DFT results

We ran rVV10 on SiSeH2 (Cm) (remark: doubtful) and found that its lattice constant c is 7.604 Å.

We ran DFT-r2SCAN on K2Ba2BiSb (P-4m2) (-1.5% biaxial strain in the (100) plane) and found that its lattice constant c is 16.37 Å, its density is 4.028 g/cm³, its mean distance to the nearest neighbour is 3.556 Å, its shortest distance from Sb to its first shell of neighbours is 3.540 Å, its longest distance from Sb to its first shell of neighbours is 3.590 Å and its strain normal to the (100) plane is 1.273 %.

When As1 Mg1 Tl1 (P4/nmm) is calculated with DFT-r2SCAN (remark: doubtful), the lattice constant c is 7.297 Å.

We ran DFT-r2SCAN on Co1 Sc4 (I4/m) ((100) plane strained biaxially by +0.5%) and found that its lattice constant c is 3.239 Å, its density is 3.784 g/cm³, its mean distance to the nearest neighbour is 2.694 Å, its shortest distance from Co to its first shell of neighbours is 2.684 Å, its longest distance from Co to its first shell of neighbours is 2.709 Å and its strain normal to the (100) plane is -0.726 %.

When Cl6 Hg1 Na2 Pb1 (R3) (uniaxial strain ε = -1.5% along [11̄00]) is calculated with DFT-r2SCAN, the lattice constant c is 19.03 Å, the density is 4.120 g/cm³, the mean distance to the nearest neighbour is 2.708 Å, the shortest distance from Pb to its first shell of neighbours is 2.820 Å, the longest distance from Pb to its first shell of neighbours is 2.973 Å and the mean transverse strain is 0.583 %.

We ran DFT-r2SCAN on ordered Hg₀.₅Cd₀.₅C₂N₂S₂ (I4̄) (remark: doubtful: two programs disagree under PBEsol) and found that its lattice constant c is 4.240 Å. In experiments on it, c = 4.218 Å (tetragonal).

When Ba2 Bi1 O6 Sc1 (R3̄) ((0001) plane strained biaxially by -2%) is calculated with DFT-PBEsol (remark: doubtful: the cell's symmetry or starting geometry may have kept it from a lower structure), the lattice constant c is 14.65 Å, the shortest distance from Bi to its first shell of neighbours is 2.078 Å, the longest distance from Bi to its first shell of neighbours is 2.078 Å and the strain normal to the (0001) plane is 1.544 %.

We ran r²SCAN+D3(BJ) on ordered AlSe₀.₅S₀.₅ (Cm) (remark: doubtful: two programs disagree under rev-vdW-DF2) and found that its lattice constant c is 5.480 Å.

We ran DFT-r2SCAN on BaZnBiF (P4/nmm) (remark: doubtful) and found that its lattice constant c is 9.764 Å.

When CrMo3Ru2 (R-3m) (+1.2% biaxial strain in the (11-20) plane) is calculated with DFT-r2SCAN, the lattice constant c is 12.08 Å, the density is 10.12 g/cm³, the mean distance to the nearest neighbour is 2.619 Å, the shortest distance from Cr to its first shell of neighbours is 2.481 Å, the longest distance from Cr to its first shell of neighbours is 2.495 Å and the strain normal to the (11-20) plane is -0.961 %.

When N1 Ni3 (P6₃22) ((101̄0) plane strained biaxially by -1.2%) is calculated with DFT-r2SCAN, the lattice constant c is 4.189 Å, the density is 8.310 g/cm³, the mean distance to the nearest neighbour is 1.854 Å, the shortest distance from Ni to its first shell of neighbours is 1.851 Å, the longest distance from Ni to its first shell of neighbours is 1.866 Å and the strain normal to the (10-10) plane is 1.347 %. Experiment gives unstrained N1 Ni3 (P6322) a = 4.622, c = 4.306 Å. Experiment gives unstrained N1 Ni3 (hexagonal, P6322) a density of 7.66 g/cm³.

When Br1 Cl5 Cs2 Po1 (I4mm) ((100) plane strained biaxially by +3%) is calculated with DFT-r2SCAN, the lattice constant c is 11.01 Å, the density is 3.743 g/cm³, the mean distance to the nearest neighbour is 2.887 Å, the shortest distance from Cl to its first shell of neighbours is 2.616 Å, the longest distance from Cl to its first shell of neighbours is 2.623 Å and the strain normal to the (100) plane is -1.534 %.